With r²SCAN, we obtain for interstitially dissolved F at the (103)[010] symmetric tilt boundary in C11b WSi2 (one solute atom per 1.00 nm²) (remark: not checked against measurements) a free-surface minus interface segregation energy per solute atom (Rice-Wang, negative = embrittling), with the most stable site on either fracture surface of -5.04 eV, a change in work of separation per unit area (solute at its most stable site on either fracture surface) of -0.81 J/m2 and a solute segregation energy to the free surface of WSi2, interstitial bulk reference, most favourable site on either fracture surface (negative favours segregation) of -6.95 eV.

With HSE06 on r2SCAN+rVV10 geometries, we obtain for rock salt Ga0.75Sc0.25N with Y on 12.5% of the cation sites (stress-free, one quasi-random Ga30Sc12Y6N48 cell) (remark: this method missed its lab check) a theoretical Eg (counting any defect levels) of 2.77 eV.

With LAK on r2SCAN geometries, we obtain for an O atom (bonded to 4 In; 2.63 Å from the defect) at an O vacancy (charge +2; the missing O was bonded to 4 In; nearest metals In at 1.9 Å, In at 2.3 Å, In at 2.6 Å, In at 2.8 Å and In at 3.0 Å) in amorphous form of In2O3 (remark: such values missed their lab check; a learned potential made the glass) a ¹⁷O quadrupole coupling constant (C_Q) of 1.63 MHz.

Calculations on an O atom (bonded to 1 In and 2 Zn; to 1 In and 3 Zn without the defect; 3.92 Å from the defect) at an O vacancy (charge +2; the missing O was bonded to 2 In, 1 Ga and 1 Zn; nearest metals In at 1.9 Å, Zn at 2.0 Å, Ga at 2.4 Å, In at 2.6 Å and Zn at 3.2 Å) in amorphous In-Ga-Zn oxide (In:Ga:Zn = 1:1:4) with r²SCAN (remark: not checked against measurements; a learned potential made the glass; without the cell's charged background, about 0.2 eV higher per unit of positive charge; with the core hole its sign may differ) yield an O 1s BE shift (initial state only) vs. mean O BE of the defect-free film of -0.44 eV and an initial-state contribution to the O 1s binding energy shift, referenced to the same atom with no defect present of -0.23 eV.

With transition-state theory on HSE06-D3(BJ)//r2SCAN+rVV10, we obtain for the reaction GeH2* → GeH* + H* (decomposition of an adsorbed fragment; the group's H moves to a surface Si atom that is bonded to its site) bridging neighbouring atoms of two dimers in one row (Si and Si) on clean Si(001)-(2×1) apart from the reaction site (2.36 nm² cell) (remark: r2SCAN+rVV10 missed its lab check on barriers; a state with two lone dangling bonds may have a lower, spin-polarized form) a log10 of k in 1/s for the activated step at a temperature of 400 °C of 6.6, a log10 of k in 1/s for the activated step at a temperature of 600 °C of 8.1, a log10 of k in 1/s for the activated step at a temperature of 800 °C of 9.0 and a log10 of k in 1/s for the activated step at a temperature of 1000 °C of 9.7.

Calculations on H interstitial in 2:3:1 (In:Ga:Zn) amorphous In-Ga-Zn oxide (174-atom sample no. 5) with r²SCAN (remark: a learned potential made the glass; not checked against measurements; the RPA puts such levels lower in energy) yield a charge transition level ε(+1/-1) below the CBM using the lowest-energy site of each charge state (-1 state restricted to the hydride) of -1.06 eV and a +1/-1 transition level depth below the conduction band edge, from the global-minimum site of each charge state of -0.97 eV.

Calculations on gaseous Ir(C5Me5)(CO)2⁻ (doublet, anion of: dicarbonyl(pentamethylcyclopentadienyl)iridium) with ωB97X-D3(BJ) (remark: the ion is at best metastable) yield a length of the shortest bond between central Ir and ligand C of 1.814 Å, a maximum centre-to-ligand Ir–C distance of 2.587 Å, a θ(C–Ir–C) of 98 deg, a smallest C-Ir-C5Me5 angle of 127 degrees and a largest C-Ir-C5Me5 angle of 135 degrees.

Calculations on the gas-phase dissociation Ir(MeCp)(CO)2 → Ir(MeCp)(CO) + CO with ωB97M-V//ωB97X-D3(BJ) (remark: not checked against measurements; a ground state's spin is unsure) yield a BDE at 0 K of 2.80 eV.

With r²SCAN, we obtain for the argon interstitial in CuAl2 (I4/mcm) (most stable site, Ar next to 8 Al and 4 Cu, host Al displaced off the lattice sites) a nearest Ar–Al separation of 2.55 Å, a nearest Ar–Cu separation of 3.09 Å and a distance from Ar to the nearest ideal Al lattice site (vacant) of 1.81 Å.

With LAK, we obtain for the Al_Ti defect in a TiN(111)/orthorhombic Hf0.5Zr0.5O2/TiN(111) capacitor (in the electrode's outer plane at interface 1, at a site bonded to 3 N + 1 O + 1 Zr, 6.3×10¹³ per cm²) (remark: one site in one model; includes another atom's leaving its site; far spins add noise; not checked against measurements) a formation energy with EF pinned to the electrode's Fermi level, against fcc Al and hcp Ti of 1.28 eV.

Calculations on one H2 molecule in low-density amorphous SiO2 (at one cell's lowest site, centred 3.05 Å from the nearest atom of the undisturbed glass, closest contact H to O 2.75 Å, at rest) with r2SCAN+rVV10 (remark: the glass is a bond-switching model) yield an overall charge on the molecule by Bader partitioning of 0.01 e, a bond distance within the molecule of 0.746 Å, a max. glass-atom displacement of 0.02 Å and a distortion energy of the glass matrix of 0.00 eV.

With BEEF-vdW on rev-vdW-DF2 geometries, we obtain for an ordered monolayer of the thiol C12H26S (R-SH → RS* + ½ H2, R = dodecyl) on bare Ru(0001) (4.54 molecules per nm², 2 per cell) (remark: not checked against measurements) a monolayer formation energy per molecule from the uncoated substrate and the vapor (negative values favorable) of -2.45 eV and a bare-surface work function Φ0 of 5.23 eV.

Calculations on the dissociation of adsorbed CHNH to adsorbed CH and NH on NiAl(110) with non-spin-polarized r2SCAN+rVV10//rev-vdW-DF2 (remark: the same calculation in rev-vdW-DF2 missed its lab check; these minima needn't be the lowest) yield a forward Eb with the local minimum just ahead of the TS on the path as initial state of 0.915 eV and a reverse barrier from the local minimum just after the transition state of 0.777 eV.

With r2SCAN+rVV10//rev-vdW-DF2, we obtain for Mo–(CH3)3CN bond cleavage in adsorbed Mo((CH3)3CN) on Mo(321), with both fragments staying adsorbed (remark: this method puts whole depositions too far uphill) an energy change of the surface reaction, each species adsorbed on its own of 0.12 eV.

Calculations on the reaction Hf* + 4 F* + 3 Al(CH3)3(g) → Hf vacancy + HfF(CH3)3(g) + 3 AlF(CH3)2(g) at a top Hf atom (originally bonded to 6 F) on amorphous HfOF2 (1.39 nm² cell) with ωB97M-V//r2SCAN+rVV10 (remark: r2SCAN+rVV10 missed its lab check on which materials etch; one site of one small amorphous model) yield a total reaction energy per atom removed of 3.74 eV.

With transition-state theory on r2SCAN+rVV10, we obtain for the reaction MoCl5 → MoCl4* + Cl* at a full inhibitor layer of thiophene (bound by thiophene → C4H4S*; 2.7 per nm²), less one molecule per cell, on clean W(110) (1.48 nm² cell, gas at 10 Pa) (remark: not checked against measurements; with estimated vibrations) a log10(ν / s⁻¹) of the reaction out of the adsorbed state at 400 °C of 13.2 and a common logarithm of the forward reaction rate coefficient (per second, from the adsorbed state) at 400 °C of 12.4.

With PBE0-D3(BJ)//ωB97X-D3(BJ), we obtain for the reactant complex of the gas-phase reaction MoO2Br2 + Si(NH2)4 → MoO(NHSi(NH2)3)(OH)Br2 (singlet; second reactant: a molecular model of an amino group; surface modeled: silicon nitride) (remark: not checked against measurements) a ΔH(298 K) relative to separated reactants of -104.4 kJ/mol.

With PBEsol ΔSCF on r2SCAN+rVV10 geometries, we obtain for a surface N atom (bonded to 2 H and Si, and to Al of the adsorbate; donating an H bond to N; level with the adsorbate-free surface's top heavy atom) beside intact adsorbed AlMe2Cl on (0001) surface of β-Si3N4 with NH2 and NH coverages of 6.0 and 6.0 nm⁻² (coverage 0.67 per nm²) (remark: its lab check passed, but had no case like this) a binding energy Eb of the nitrogen 1s level with respect to the vacuum level of the surface without adsorbates (calibrated to one measured line) of 402.79 eV and a XPS chemical shift of N 1s from the substrate component of 2.24 eV.

Calculations on Cd on Si's site in 4H-SiC (P63mc) (on the hexagonal site of Si, net spin 2 μB at charge 0 and 1 μB at charge -1) with DD-r2SCAN (remark: such values missed their lab check) yield a vertical PL energy, conduction band electron captured by the defect at q = 0 of 2.07 eV, a vertical excitation energy from the defect level to the CBM, initial charge state -1 of 2.71 eV, an Eem^vert (h⁺ capture, initial q = -1) of 0.79 eV and a vertical photoionization energy for hole emission from charge state 0 of 1.43 eV.

With harmonic transition-state theory on RPBE//rev-vdW-DF2, we obtain for the reaction CuI* + H* → Cu* + HI* on Cu(111) (remark: probably too high; no saddle, and the path may rise further) a log10 of the forward reaction rate per site in s⁻¹ at unit coverages and 200 °C of -1.2, a log10 of the forward reaction rate per site in s⁻¹ at unit coverages and 300 °C of 1.6 and a log10 of the forward reaction rate per site in s⁻¹ at unit coverages and 400 °C of 3.7.

With ωB97M-V//ωB97X-D3(BJ), we obtain for the gas-phase dissociative ionization e⁻ + IrMeF2 → IrF2 + CH3⁺ + 2 e⁻ (remark: not checked against measurements) a thermochemical threshold at 0 K of 12.09 eV.

Calculations on the breaking of the Si-N bond by H2PO4⁻(aq) in SiN_x modeled as the cluster Si(NH2)2F-NHSiH3 (3 further explicit waters, etchant at 1 mol/L, associative path) with r2SCAN-D4/SMD//B3LYP-D4 (remark: this method missed its lab check; a structure keeps a stray imaginary mode) yield a ΔG(separated reactants → product complex) at 25 °C of -56.9 kJ/mol.

With PBE0-D3(BJ)/SMD//B3LYP-D4, we obtain for Si–O bond hydrolysis of SiF3-OH in water (3 further explicit waters, in pure water, associative path) (remark: this method missed its lab check; the change with temperature is unreliable) a decadic logarithm of the Eyring–Polanyi rate per bond in s⁻¹ at 80 °C in neat water of 8.2 and a decadic logarithm of the Eyring–Polanyi rate per bond in s⁻¹ at 160 °C in neat water of 7.6.

With transition-state theory on HSE06-D3(BJ)//r2SCAN+rVV10, we obtain for the reaction O-H* + MoO2(acac)2 → O-MoO(OH)(acac)2* (MoO2(acac)2 = bis(acetylacetonato)dioxomolybdenum) on amorphous TiO2 with 4.1×10¹⁴ OH/cm² (1.46 nm² cell, gas at 10 Pa) (remark: r2SCAN+rVV10 missed its lab check on sticking probabilities; a higher saddle may lie on the way; a lower path may exist; a lower, reacted state exists; one patch of a glass that a learned potential made; with estimated vibrations) a common logarithm of the forward reaction rate coefficient (per second, from the adsorbed state) at 250 °C of -0.4.